{"compound": "rhombohedral AsGaGeLaO2YZn", "space_group": "R3m", "method": "r2SCAN", "net moment [μB/atom]": 0.00}
{"compound": "triclinic Bi3NaS5", "space_group": "P-1", "method": "DD-RSH-CAM with spin-orbit coupling", "computed band gap [eV]": 1.38}
{"compound": "orthorhombic MgS4ScY", "space_group": "Imma", "method": "r2SCAN", "density [g/cm³]": 2.94, "energy above competing phases [meV/atom]": 16, "cohesive energy [eV/atom]": 5.21}
{"compound": "pyrite FeS2", "system": "(100) facet, no spin", "method": "r2SCAN", "ionization energy [eV]": 5.22}
{"compound": "trigonal IrOsRe6", "space_group": "P-3m1", "method": "HSE06", "computed band gap [eV]": 0.00}
{"compound": "Na2CuZrO4", "space_group": "C2/m", "method": "r²SCAN+U", "lowest optical vibration at Γ [cm⁻¹]": 131}
{"compound": "rhombohedral Au2CsZn", "space_group": "R-3m", "system": "(10-17) facet", "method": "r2SCAN", "surface energy [J/m2]": 0.42}
{"compound": "scheelite-type MoO4Pb", "system": "temperature: 900, bands: hse06, carriers: electrons, doping: 19", "method": "AMSET without the carriers' screening of phonons (r²SCAN's bands fitted to HSE06's, with spin-orbit coupling)", "Seebeck coefficient with 10¹⁹ electrons per cm³ at 900 K by AMSET [μV/K]": -548, "peak power factor with electrons at 900 K by AMSET [μW/(cm K²)]": 4.6, "peak power factor with electrons at 900 K by AMSET along the best axis [μW/(cm K²)]": 6.5, "ratio of the best axis's peak power factor with electrons at 900 K by AMSET to the worst axis's at that doping": 7.0, "peak figure of merit with electrons at 900 K for an assumed lattice": 0.37}
{"compound": "CsYHf2O6", "space_group": "P-31m", "method": "r²SCAN0", "net moment [μB/atom]": 0.00}
{"compound": "tetragonal Mn2PbTe8Y", "space_group": "P4mm", "system": "wavelength: 633, thickness: 10", "method": "r²SCAN+rVV10", "least plasma energy over polarisations [eV]": 0.20, "ratio of the second-greatest to the greatest of the three principal plasma energies": 1, "width of the clear window above the lowest plasmon [eV]": 0.00, "reflectance at 633 nm [%]": 39, "plasmonic quality −ε1/ε2 at 633 nm": 0.00, "lightness L*": 59}
{"compound": "orthorhombic Ge3O8Pt", "space_group": "Cmmm", "method": "HSE06", "computed least direct gap [eV]": 3.29, "computed band gap with spin-orbit coupling [eV]": 3.28, "density [g/cm³]": 7.77, "energy above competing phases [meV/atom]": -2}
{"compound": "monoclinic BiO2Tl", "space_group": "P2/c", "method": "r2SCAN", "shear modulus [GPa]": 12, "Young's modulus [GPa]": 30}
{"compound": "trigonal BaGeSi", "space_group": "P3m1", "method": "a fit to the RPA's screening (on r²SCAN's bands)", "inverse range of the screening [Å⁻¹]": 1.15}
{"compound": "trigonal AuPtTe4", "space_group": "P-3m1", "system": "wavelength: 633, thickness: 10", "method": "r²SCAN+D4", "least plasma energy over polarisations [eV]": 3.39, "ratio of the second-greatest to the greatest of the three principal plasma energies": 1, "reflectance at 633 nm [%]": 81, "plasmonic quality −ε1/ε2 at 633 nm": 1.38, "lightness L*": 91, "redness a*": -1}
{"compound": "triclinic Li2O24PdSc4Si8", "space_group": "P-1", "method": "r2SCAN", "net moment [μB/atom]": 0.00}
{"compound": "orthorhombic AlGa12InN14", "space_group": "Pmc2_1", "method": "r2SCAN", "energy of formation [eV/atom]": -0.67}
{"compound": "monoclinic ordered In0.2Al0.8As", "space_group": "P2_1", "system": "(100) facet", "method": "r²SCAN+rVV10", "surface energy [J/m2]": 0.93}
{"compound": "cubic Co4CuInSe8", "space_group": "F-43m", "method": "HSE06", "computed band gap [eV]": 0.88}
{"compound": "K2NiF4-type Ba2O4Sn", "system": "temperature: 300", "method": "r²SCAN+rVV10", "lattice thermal conductivity along c at 300 K by the Boltzmann equation in r2SCAN [W/(m K)]": 5.41}
{"compound": "Ga6As4O15", "space_group": "P-1", "method": "r2SCAN", "density [g/cm³]": 4.48, "energy above competing phases [meV/atom]": 45, "cohesive energy [eV/atom]": 4.56}
{"compound": "orthorhombic LaZn2", "space_group": "Imma", "method": "linear response in r²SCAN", "electron-phonon coupling λ": 0.99}
{"compound": "tetragonal C4LaSr", "space_group": "P4/mmm", "method": "r2SCAN", "density [g/cm³]": 4.27, "cohesive energy [eV/atom]": 6.23, "states at Fermi level [per eV per atom]": 0.25}
{"compound": "orthorhombic GeNiO3", "space_group": "Pnma", "system": "temperature: 300", "method": "HSE06", "remark": "without scattering by spins", "lattice thermal conductivity in its best direction at 300 K by the Boltzmann equation in HSE06 [W/(m K)]": 31.53, "mean lattice thermal conductivity with one isotope of each element at 300 K by the Boltzmann equation in HSE06 [W/(m K)]": 19.80, "lattice thermal conductivity along a at 300 K by the Boltzmann equation in HSE06 [W/(m K)]": 17.49, "lattice thermal conductivity along b at 300 K by the Boltzmann equation in HSE06 [W/(m K)]": 31.53, "lattice thermal conductivity along c at 300 K by the Boltzmann equation in HSE06 [W/(m K)]": 8.75}
{"compound": "hexagonal K2MgSn", "space_group": "P6_3/mmc", "system": "temperature: 300", "method": "Boltzmann equation in PET-MAD, on a structure that the potential relaxed and DFT didn't", "mean lattice thermal conductivity at 300 K by the Boltzmann equation in a learned potential [W/(m K)]": 1.94, "lattice thermal conductivity in its best direction at 300 K by the Boltzmann equation in a learned potential [W/(m K)]": 2.25, "lattice thermal conductivity in its worst direction at 300 K by the Boltzmann equation in a learned potential [W/(m K)]": 1.30, "ratio of the best direction's lattice thermal conductivity to the worst's at 300 K by the Boltzmann equation in a learned potential": 1.73, "mean lattice thermal conductivity with one isotope of each element at 300 K by the Boltzmann equation in a learned potential [W/(m K)]": 1.96, "mean width of the phonons, as a share of their frequency, at 300 K by the Boltzmann equation in a learned potential [%]": 2.60}